First-principles data

[LDA] La4ScSbSe2 (space group P2/m): density of states within about 0.2 eV of the Fermi level = 1.100 states/eV per atom